amorphous gallium zinc oxide with an atomic Ga:Zn ratio of 5:1, O atom (bonded to 3 Ga; 2.82 Å from the defect) at an O vacancy holding one H (charge -1; as H on metal; the missing O was bonded to 2 Ga and 2 Zn; nearest metals Ga at 1.4 Å, Ga at 1.7 Å, Ga at 2.1 Å, Ga at 3.0 Å and Ga at 3.6 Å) by r2SCAN (remark: not checked against measurements; a learned potential made the glass; metals trap two of the electrons, and in HSE06 such forms are almost never as stable as charge +1; without the cell's charged background, about 0.2 eV higher per unit of positive charge; with the core hole its sign may differ) -> O 1s XPS binding energy shift (initial-state approximation) referenced to the mean of all O sites in the defect-free film 0.16 eV, O 1s binding energy shift without final-state effects, relative to the same atom in the absence of the defect -0.19 eV
the gas-phase abstraction RhCl(PF3)2 + H → Rh(PF3)2 + HCl by PW6B95-D3(BJ)//ωB97X-D3(BJ) (remark: the same calculation in ωB97M-V missed its lab check on transition metals' reaction enthalpies) -> reaction enthalpy ΔHr (298 K) -78.1 kJ/mol
wurtzite GaN, Hᵢ-Fᵢ pair, charge 0, Cs symmetry, local vibrational mode: the 5th highest of 8, mostly of atoms other than the defect's H and F by r2SCAN (remark: may lie within the host's longitudinal optical band) -> ω_harm 755 cm⁻¹
gas-phase reaction Al(CH3CH(CH2)CH3)2(Me-amd) → Al(CH3CH(CH2)CH3)2 + Me-amd, Me-amd: N,N'-dimethylacetamidinate by PBE0-D3(BJ) (remark: not checked against measurements) -> heat of reaction, ΔH, at 298 K 481.5 kJ/mol, entropy change of the reaction at 298 K and 1 bar 198 J/(mol K)
a-SiO₂ slab with 4.1 surface OH per nm², reaction [C2H3O2]* + Ru(dmpd)2 → dmpd* + [C2H3O2]Ru(dmpd) (Ru(dmpd)2 = bis(2,4-dimethylpentadienyl)ruthenium) at a full inhibitor layer of acetic acid (bound by AcOH + OH* → C2H3O2* + H2O; 3.4 per nm²), less one molecule per cell,, 1.45 nm² cell, gas at 10 Pa by transition-state theory on optB88-vdW//r2SCAN+rVV10 (remark: not checked against measurements; a higher saddle may lie on the way; a lower path may exist; from a constrained structure, not a true saddle; one patch of a glass that a learned potential made; the slab has a lower form; with estimated vibrations) -> base-10 logarithm of the unimolecular rate constant from the adsorbed state in s⁻¹ at 250 °C -24.8
tetragonal (P42/nmc) ZrO2 with Y on 12.5% of the cation sites and compensating vacancies on 3.12% of the O sites, with the dopants clustered on neighbouring sites, stress-free, Zr28Y4O62 cell by PBEsol -> pseudocubic lattice parameter, shortest axis 5.104 Å, pseudocubic lattice parameter bpc, with apc ≤ bpc ≤ cpc 5.106 Å, largest pseudocubic lattice parameter 5.150 Å
β-Si3N4(0001) with 6.0 NH2 and 6.0 NH per nm², band of the symmetric N-H stretch of weakly hydrogen-bonded NH2 bonded to Si (7 modes per cell) at the reacting site before the step N-H* + MoF6 → N-MoF5* + HF, 1.5 nm² cell by r2SCAN+rVV10 (remark: such values missed their lab check in r2SCAN+rVV10; rough for a hydrogen-bonded group) -> anharmonic wavenumber ν̃_anh (Morse approximation) 3340 cm⁻¹
N occupying the oxygen site in amorphous 1:3:2 In-Ga-Zn oxide, at an O site originally bonded to Ga at 1.87 Å, In at 2.07 Å, In at 2.07 Å, Fermi level at the conduction band minimum, against ½N2 and ½O2 by r2SCAN (remark: a learned potential made the glass; not checked against measurements, and a related check on crystals missed; one site in one model; the holes would rather be in the valence band) -> E^f (q = +1) 6.27 eV
gaseous SnF4(CO), name: carbonyltetrafluorotin by binary-encounter-Bethe (BEB) theory on Hartree-Fock orbitals with an ωB97M-V threshold (remark: not checked against measurements; its ionization threshold is unsure) -> total electron ionization cross section at 15 eV 0.0237 Å², total electron ionization cross section at 20 eV 0.650 Å², total electron ionization cross section at 30 eV 3.41 Å², total electron ionization cross section at 50 eV 6.55 Å², total electron ionization cross section at 70 eV 7.93 Å², total electron ionization cross section at 100 eV 8.61 Å²
rutile cell of 16 TiO₂ formula units with 2 Ti replaced with Al and 1 O atom removed, lowest arrangement found, (101) film strained 50% of the way to the lattice of RuO2, space group P1 by r2SCAN+rVV10 (remark: not checked against measurements; the rutile cell can't hold a distortion that may lower it; for one orientation of the dopants) -> calculated bandgap energy 2.32 eV
thermal ALD of Ru on Ru(0001) from RuCl4, then N2H4, doses: 10 Pa for 2 s then 100 Pa for 10 s, with 5 s purges by a mean-field microkinetic model on optB88-vdW//rev-vdW-DF2 (worse than guessing on published processes) (remark: this model missed its lab check; depends on steps whose barriers are unknown; unlimited, CVD-like growth from an endless supply of gas) -> net Ru atom uptake per ALD cycle at 300 °C 1.9 atoms/nm², net Ru atom uptake per ALD cycle at 400 °C 22 atoms/nm²
loss of one F atom from adsorbed SiFI to the surface, forming SiI* and F*, on Si-terminated Mo₃Si(110) by r2SCAN+rVV10//rev-vdW-DF2 (remark: not checked against measurements) -> energy change of the surface reaction, each species adsorbed on its own 0.22 eV
EtNH2 adsorbed on Si(100)-(2×1), with one OH and one H on each dimer, and every OH on the same side of the row, coverage 0.85 per nm², intact by r2SCAN+rVV10 -> min. d(H···N), H-bond with surface O-H as the donor 1.58 Å
pristine α-Al₂O₃(0001), C atom (bonded to H and 2 C; C-C 1.39 to 1.40 Å) of intact adsorbed ZrCp(NMe2)3, coverage 0.73 per nm² by r2SCAN ΔSCF on r2SCAN+rVV10 geometries (remark: not checked against measurements; partly dissociated, with a bond stretched by over 18%; at best metastable, as a reacted form is lower) -> core-level C 1s binding-energy shift (relative to C bonded to H, 2 C and Zr in gaseous ZrCp(NMe2)3) -0.64 eV, initial-state part of the C 1s shift (relative to C bonded to H, 2 C and Zr in gaseous ZrCp(NMe2)3) 0.07 eV, final-state (screening) part of the C 1s shift (relative to C bonded to H, 2 C and Zr in gaseous ZrCp(NMe2)3) -0.71 eV
amorphous Si₂N₂O surface model with NH₂, OH and NH groups at respective areal densities of 1.7, 3.4 and 3.4 nm⁻², reaction O-H* + MoO2Cl2 → O-MoO2Cl* + HCl at a full inhibitor layer of (dimethylamino)trimethylsilane (bound by SiMe3(NMe2) + H* → SiC3H9* + C2H7N; 2.5 per nm²), 1.18 nm² cell, gas at 10 Pa by transition-state theory on r2SCAN+rVV10 (remark: not checked against measurements; its edge-sharing tetrahedra may be unusually reactive; one patch of a glass that a learned potential made; the slab has a lower form; with estimated vibrations) -> Arrhenius activation energy of the reaction from the adsorbed state at 400 °C 1.19 eV, lg(A/s⁻¹) for the forward reaction of the adsorbed reactant, T = 400 °C 11.1, base-10 logarithm of the unimolecular rate constant from the adsorbed state in s⁻¹ at 400 °C 2.2, common logarithm of the rate coefficient for the reverse process (per second) at 400 °C 12.0, lg of the reactive collision probability at the surface at 400 °C -11.9
gas-phase oxygen atom transfer reaction Ru(C₆H₆) + N₂O → RuO(C₆H₆) + N₂ by r2SCAN-D4//ωB97X-D3(BJ) (ωB97X-V for some structures) (remark: the same calculation in ωB97M-V missed its lab check on activation energies; DFT didn't confirm the whole path) -> enthalpy change from the isolated reactants to the transition state of step 2 of 2 on the S = 1 surface at 298 K -97.2 kJ/mol
monoclinic HfO2 in P21/c, F on O's site, on the O site with 3 Hf neighbours at a mean 2.08 Å, net spin 1 μB at charge 0 and 0 μB at charge -1 by HSE06 (remark: from an extrapolated curve; such values missed their lab check) -> lattice relaxation energy in charge state -1, starting from the relaxed structure of charge state 0 0.57 eV, S (q = -1, from the q = 0 geometry) 14
the gas-phase reaction SiCl3(NHEt) → SiCl3(NH2) + C2H4 by PBE0-D3(BJ) (remark: not checked against measurements) -> ΔrH(298 K) 85.9 kJ/mol, ΔrS(298 K, 1 bar) 158 J/(mol K)
Cl substituting for Ru at the coincidence interface of RuAl(110) with N-terminated TiN(111), one solute atom per 1.64 nm², matched at 13:21 surface cells, rotated by 11.3°, TiN strained by 1.7% and -1.2% by r2SCAN (remark: not checked against measurements; an idealized interface, with no sites tried inside the TiN; the host has moments that may be an artifact) -> energy of segregation to the TiN free surface created by fracture, from a substitutional site in bulk RuAl (negative if exothermic) -4.02 eV
reduced-density amorphous InGaZnO₄ (ρ = 5.24 g cm⁻³), O atom (of a hydroxyl; neighbours Ga at 1.88 Å (which has 4 O), Zn at 2.17 Å (4 O); H at 0.972 Å; 0.97 Å from the defect) at interstitial H (charge +1; as a hydroxyl; nearest metals Ga at 2.4 Å, Zn at 2.7 Å, Zn at 2.9 Å, Zn at 2.9 Å and Ga at 3.1 Å) by r2SCAN ΔSCF (remark: a learned potential made the glass; without the cell's charged background, about 0.2 eV higher per unit of positive charge) -> O 1s core-level shift (CLS) from the mean O binding energy in the pristine film 1.75 eV
cubic NiSi₂ in Fm-3m by r2SCAN (remark: not checked against measurements) -> area-normalized bulk ballistic conductance G_bal/A along [100] at 300 K 0.522 ×10¹⁵ S/m²
cubic GaAs in F-43m, substitutional S solute on the As site at a coherent (111) twin boundary, a rotation twin, charge +1 by r2SCAN (VASP) (remark: not checked against measurements; uncertain by about 0.005 eV from the potential step across the fault) -> dopant segregation energy at the site closest to the fault plane, taken from the side of the polar fault with the lower dopant energy, negative values meaning segregation is favored -0.020 eV
Dy-doped rocksalt AlN with 16.7% of the cation sites substituted, stress-free, one quasi-random Al40Dy8N48 cell by r2SCAN+rVV10 (remark: not checked against measurements) -> lattice constant a 4.238 Å
gaseous W(CO)5(PEt3) by PBE0-D3(BJ) -> dipole moment 6.25 D, energy of the highest-lying occupied molecular orbital -6.32 eV, calculated HOMO/LUMO gap, ΔEH-L 4.96 eV, zero-point vibrational energy 639.2 kJ/mol, molar entropy under standard conditions of pressure, 298 K 662 J/(mol K), harmonic ν̃ of the most intense IR band 2042 cm⁻¹
V_O defect in the interface region of a-HfO₂ on a-InGa₃Zn₂O₈, 1.0 Å into the amorphous HfO2 from interface 1, total charge +1, reaction: H in the O vacancy → the vacancy + H on a nearby anion by r2SCAN (remark: one path at one site in one model; the products have a lower arrangement; only H's modes are counted; not checked against measurements) -> vibrational zero-point term in the forward activation barrier for ¹H -0.061 eV, forward-barrier shift from zero-point motion with deuterium -0.043 eV, ZPE correction to the reverse activation energy (H) -0.169 eV, zero-point energy correction to the reverse barrier for deuterium -0.120 eV, ΔE_ZPE (reaction, H) 0.109 eV, zero-point vibrational energy (ZPVE) correction to the energy of reaction, deuterium case 0.077 eV
LuAlSi in Cmcm, r2SCAN structure, axes a < c < b by PBEsol + Boltzmann transport with a constant relaxation time (remark: the same calculation in r2SCAN missed its lab check on Hall coefficients for a constant mean free path; the mean Hall coefficient's sign depends on the scattering that is assumed; so anisotropic that a polycrystal's value can lie far from the mean) -> ordinary RH at 295 K (H ∥ a, low-field limit, negative if electron-like) -2.93 ×10⁻¹⁰ m³/C, ordinary Hall effect (OHE) coefficient in a weak b-axis magnetic field at 295 K (negative for electrons) -3.15 ×10⁻¹⁰ m³/C, low-field ordinary RH (295 K, H ∥ c) 3.74 ×10⁻¹⁰ m³/C, orientationally averaged weak-field ordinary Hall coefficient at 295 K -0.778 ×10⁻¹⁰ m³/C
the reaction HF* + O* → OH* + F* on Rh(211) by rev-vdW-DF2 (remark: not checked against measurements) -> energy change of the surface reaction, each species adsorbed on its own -0.75 eV
aqueous-phase acidic hydrolysis of the silicon–nitrogen bond by H₃O⁺ in silicon nitride modeled as the Si(OH)₃-NH₂ cluster, 6 further explicit waters, etchant at 1 mol/L, associative path by ωB97M-V/C-PCM//B3LYP-D4 (remark: this method missed its lab check) -> ΔG(separated reactants → reactant complex) at 25 °C -18.1 kJ/mol, ΔG_TS1 relative to the sum of the isolated reactants (Si–O bond making, T = 25 °C) -5.4 kJ/mol, Gibbs free energy at 25 °C of adduct intermediate Int1 referenced to the infinitely separated reactants -18.7 kJ/mol, Gibbs free energy of the second intermediate (adduct) relative to the separated reactants at 25 °C -6.7 kJ/mol, ΔG(separated reactants → Si-N cleavage TS3) at 25 °C 6.3 kJ/mol, ΔG of the product complex vs. separated reactants (25 °C) -89.2 kJ/mol
an O vacancy with added F near the interface of amorphous SiO2 on amorphous InGaZnO4 (model 2), 5.7 Å into the amorphous SiO2 from interface 1 by HSE06 (remark: one site in one model; shallow levels aren't counted) -> thermodynamically stable charge state for all Fermi levels in the gap of amorphous InGaZnO₄ 1 e
Si₃Ge (P-4m2) with a substitutional Ga concentration of 2.5×10²⁰/cm³ (2.08% of Ge lattice sites), ordered alloy, periodic array of neutral dopants, at the undoped r2SCAN lattice, no spin-orbit coupling by r2SCAN (remark: the same calculation in HSE06 missed its lab check) -> calculated change in Eg with doping (host-like valence edge to host-like conduction edge) -0.033 eV
atomic B adlayer on Cu(111), 0.9 nm² cell by rev-vdW-DF2 (remark: lies above a mixture of thinner and denser layers in rev-vdW-DF2) -> WF at 11.1 per nm² 5.21 eV, q_Bader per adsorbate (average, 11.1 nm⁻²) -0.08 e, WF at 13.3 per nm² 5.10 eV, q_Bader per adsorbate (average, 13.3 nm⁻²) -0.07 e, WF at 15.5 per nm² 4.99 eV, q_Bader per adsorbate (average, 15.5 nm⁻²) -0.07 e
Si–O bond scission by aqueous HF in the presence of H₃O⁺ for the SiH₂(OSiH₃)–OSiH₃ cluster model of hydrogen silsesquioxane (HSQ), 3 further explicit waters, etchant at 1 mol/L, its parts already together, associative path by ωB97M-V/SMD//B3LYP-D4 (remark: this method missed its lab check; the change with temperature is unreliable) -> free energy of activation ΔG_act (80 °C, max. rise from reactants or any prior minimum) 76.7 kJ/mol, log10 of the pseudo-first-order Eyring rate constant per bond in s⁻¹ at 80 °C and 1 mol/L preassociated etchant 1.5